| compound | space group | case | theory | result |
|---|---|---|---|---|
| beryllium aluminum oxide BeAl2O4 | Pnma | H in an interstitial position | r2SCAN, against HSE06's band edges | defect donor level below the conduction band edge 2.79 eV; acceptor level above the VBM 5.53 eV; depth ΔE of the deepest defect level from the closer of Ec and Ev 2.79 eV; defect formation energy of the +1 hydrogen interstitial at the valence band edge with respect to gaseous H2 -1.66 eV |
| strontium platinum oxide Sr2PtO3 | Imm2 | (010) slab | r2SCAN+rVV10 | ionization potential (IP) 2.27 eV |
| yttrium tantalum carbide YTa26C27 | Fm-3m | - | r2SCAN meta-GGA | E_form -0.68 eV per atom |
| cubic Laves phase ZrCo2 | - | - | r2SCAN meta-GGA | G 76 GPa; Young's modulus of elasticity 198 GPa |